{"formula": "Rb5Cd2Tl11", "sg": "Amm2", "xc": "r2SCAN", "density of states at the Fermi level [per eV per atom]": 0.25}